DFT results

amorphous InGaZnO4 (a-InGaZnO4), random O atom, undefected
functional: r2SCAN with half a core hole
remark: such values missed their lab check; a learned potential made the glass
onset energy E_onset of the O K absorption edge at 0.25 Mb (average of 64 site values, 1 eV broadening, calibrated against the measured ZnO peak): 532.08 eV
oxygen K-edge X-ray absorption threshold, lowest of 64 sites, taken where the cross section reaches 0.25 Mb with 1 eV broadening and calibration against the measured peak of ZnO: 531.03 eV
onset energy E_onset of the O K absorption edge at 0.25 Mb (largest of 64 site values, 1 eV broadening, calibrated against the measured ZnO peak): 533.19 eV
1σ spread in the O K-edge onset energy across 64 sites: 0.51 eV
mean O K-edge absorption threshold energy over the 5 sites coordinated to 2 Ga and 1 Zn (defined at 0.25 Mb, 1 eV broadening, energy axis calibrated on the measured ZnO peak): 532.81 eV
mean O K-edge NEXAFS onset of the 6 sites having 2 In, 1 Ga and 1 Zn as bonded neighbours (threshold of 0.25 Mb, spectra broadened by 1 eV and calibrated to the experimental peak of ZnO): 531.93 eV